Calculated properties

According to DFT (r2SCAN), the (113) surface of Pd5GaP in P4/mmm has a WF of 4.74 eV.
At the DFT (r2SCAN) level, a (011̄2)-oriented surface of barium magnesium niobium oxide (Ba₃MgNb₂O₉) in P3̄m1, #164 shows a surface energy per unit area of 0.94 J m⁻².
According to r2SCAN+rVV10, Ag3BiTe4 in P-1 has a shear elastic modulus of 17 GPa and a Young's modulus of 46 GPa.
At the r2SCAN (on a learned potential's structures, which DFT didn't relax again where its forces were small, with any size correction from that potential's own relaxations) level, MnIrO₄ in Cmmm, #65 (ion: O, by: vacancy, directions: 1) (remark: here with no correction for the supercell's size) shows an O vacancy migration barrier along the lowest-energy path of 1.94 eV.
At the DFT (r2SCAN) level, Mg₅Au₄Ge in C2/m, #12 shows a V/N of 17.7 Å^3/atom.
At the r2SCAN+U level, RbFeBP₂O₈(OH) in P2₁/c, #14 shows a theoretical density of 3.19 g/cc and a formation energy ΔEcp relative to the most competing phases of -13 meV per atom.
At the DFT (r2SCAN) level, L12 ScPt₃ shows a K0 of 219 GPa.
According to DFT (r2SCAN), the (001) surface of Mn4Co5Zn in P4/mmm has a DFT-r2SCAN adsorption energy of atomic hydrogen of -0.63 eV, a DFT-r2SCAN adsorption energy of atomic sulfur of -3.20 eV and an E_ads(H) − E_ads(S) (r2SCAN) of 2.57 eV.